Computed values

compound & system & method & remark & per-atom permeation barrier relative to gaseous F₂ [eV] \\
\hline
additional F atom in a-Ti₃₅Si₂₂N₄₃ & averaged over structural models, ZPE neglected & r²SCAN & not checked against measurements; for H in metallic glasses such barriers are mostly above the measured ones; a learned potential made the glass & -1.86 \\